First-principles data

optB86b-vdW predicts that a bilayer of WSSe (Se-W-S from the bottom) on MoSe2 in AbA AcA stacking (site letters run upward, cations lowercase and anions uppercase, layers constrained to equal in-plane lattice constants) (remark: not checked against measurements; sensitive to the choice of valence shells) has a stacking energy relative to AbA BaB of 71.41 meV per unit cell and an interlayer separation measured between the facing planes of atoms of 3.768 Å.
r2SCAN+rVV10 gives a bilayer of MoSSe (S-Mo-Se from the bottom) on MoSSe (Se-Mo-S from the bottom) with its upper layer shifted 5/12 of the cell's long diagonal from AbA AcA stacking (sites lettered from the bottom, anions in capitals, AbA BaB is at 1/3) (remark: not checked against measurements) a stacking energy relative to AbA BaB of 8.71 meV per unit cell and an interlayer separation measured between the facing planes of atoms of 3.151 Å.
LDA predicts that bilayer H-WSTe (top, Te-W-S upward)/MoSe2 (bottom) with stacking order AbA CbC (site letters run upward, cations lowercase and anions uppercase, layers constrained to equal in-plane lattice constants) (remark: not checked against measurements) has a stacking energy relative to AbA BaB of 55.11 meV per unit cell, an interlayer separation measured between the facing planes of atoms of 3.483 Å, a dipole potential step (upper vacuum relative to lower vacuum) of -1172.2 mV, an in-plane rigid-layer mode frequency of 6.8 cm^-1 and a rigid-layer breathing mode frequency of 22.9 cm^-1.
LDA gives a bilayer of WSSe (Se-W-S from the bottom) on WSe2 midway between AbA BaB and AbA CbC stacking (site letters run upward, cations lowercase and anions uppercase, layers constrained to equal in-plane lattice constants) (remark: not checked against measurements) a stacking energy relative to AbA BaB of 33.96 meV per unit cell, an interlayer separation measured between the facing planes of atoms of 3.284 Å and a dipole potential step (upper vacuum relative to lower vacuum) of -683.2 mV.